Calculated properties

- KC2N5H4O6 in P1: HSE06+D3 calculated minimum direct band gap 4.042 eV
- Pd8Cu2In in C2/m, (100) surface, 6.6 Å film: PET-OMat-S (machine-learned potential) specific surface energy 1.5 J/m²
- In₄SbSe₃ in I4/mmm, #139: DFT-PBEsol near-Fermi-level density of states (DOS, window half-width ≈ 0.4 eV) 0.330 states/eV per atom
- Nb₃W₅ in Im3̄m, #229, neutral tungsten-on-niobium antisite defect, 32-atom cell, W-rich growth conditions: DFT-HSE06 (remark: doubtful: it includes the strain energy of another functional's geometry) formation energy E_f -0.2 eV